Calculated properties

## Sc4Ag2CuAl [R-3m, No. 166]
DFT (r2SCAN) results
enthalpy of formation: -0.3 eV atom⁻¹

## Ru2NiSn3 [Cmmm, No. 65]
hybrid DFT (HSE06) results
enthalpy of formation: -0.2 eV atom⁻¹

## Cr3Ir13 [Amm2, No. 38]
DFT (r2SCAN) results
remark: doubtful
enthalpy of formation: -0.1 eV atom⁻¹

## Pb5Se6 [C2/m]
MACE-MPA-0 (machine-learned potential) results
enthalpy of formation: -0.4 eV atom⁻¹

## Cd3Zn2Se3TeS [Cm, No. 8]
DFT-LDA results
remark: doubtful: it includes the strain energy of another functional's geometry
enthalpy of formation: -0.5 eV atom⁻¹

## V4Cd5O12 [C2/c, No. 15]
DFT (PBEsol) results
enthalpy of formation: -1.7 eV atom⁻¹

## Mg2In2S3Te2 [P-3m1]
DFT-LDA results
enthalpy of formation: -0.9 eV atom⁻¹

## Ni4In [Imma, No. 74]
PET-OMat-S (machine-learned potential) results
enthalpy of formation: 0.0 eV atom⁻¹

## Ti3NbCo2 [P4/mmm]
PET-OMat-S (machine-learned potential) results
enthalpy of formation: -0.3 eV atom⁻¹

## GaAl6P2As5 [Imm2, No. 44]
DFT (r2SCAN) results
enthalpy of formation: -0.6 eV atom⁻¹

## Na2MnF4 [Fmmm, No. 69]
DFT (PBEsol) results
enthalpy of formation: -2.4 eV atom⁻¹

## RbAgF6 [R-3]
PBEsol+D3(BJ) results
enthalpy of formation: -1.4 eV atom⁻¹

## NbV5C3 [P31m, No. 157]
SCAN+rVV10 results
enthalpy of formation: -0.5 eV atom⁻¹

## PtAlNi [P3m1, No. 156]
DFT (PBEsol) results
enthalpy of formation: -0.4 eV atom⁻¹

## C17H10N5O8Se4 [P-1, No. 2]
optB88-vdW results
remark: doubtful: it includes the strain energy of another functional's geometry
enthalpy of formation: -0.1 eV atom⁻¹

## In3AlP2As2 [Cmm2, No. 35]
DFT (r2SCAN) results
enthalpy of formation: -0.4 eV atom⁻¹